First-principles data

* 4H-SiC (P63mc), Ag substituting for Si (site 1 of 2), 2.78% Ag: PBEsol+D3(BJ) (remark: doubtful: the moment doesn't fit the electron count, so bands are partly filled on this k-mesh) net spin moment of the cell 1.103 μB, largest spin moment on one atom 0.174 μB
* Bi$_{3}$Mg$_{4}$Cs (P4/mmm, tetragonal), neutral vacancy on the Bi sublattice (4-fold site), 32 atoms/cell: HISS net spin moment of the cell 1 μB
* LaRbSiC$_{4}$N$_{8}$ (I$\bar{4}$, tetragonal), neutral vacancy on the C sublattice, 30 atoms/cell: TASK net spin moment of the cell 2 μB, largest spin moment on one atom 0.953 μB
* CuPN$_{2}$ (I$\bar{4}$2d, tetragonal), Bi substituting for Cu, 1/8 substitution: r2SCAN net spin moment of the cell 0.086 μB, largest spin moment on one atom 0.007 μB
* wurtzite-stannite MnCu$_{2}$GeS$_{4}$, neutral Ge-on-Mn antisite, 32 atoms/cell: PBEsol net spin moment of the cell 15 μB, largest spin moment on one atom 4.003 μB
* AlInY$_{2}$N$_{4}$ (Pm, monoclinic), Pb substituting for Al, 1/4 substitution: SCAN+rVV10 net spin moment of the cell 0.926 μB, largest spin moment on one atom 0.224 μB
* Bi$_{2}$Sr$_{2}$O$_{5}$ (P2$_{1}$/m, monoclinic), Zn substituting for Bi (site 2 of 2), 1/8 substitution: r²SCAN+D3(BJ)-ATM net spin moment of the cell 1 μB, largest spin moment on one atom 0.409 μB
* RuK$_{2}$F$_{2}$Cl$_{4}$ (C2/m, monoclinic), neutral vacancy on the Ru sublattice, 36 atoms/cell: r²SCAN+rVV10 net spin moment of the cell 6 μB, largest spin moment on one atom 1.615 μB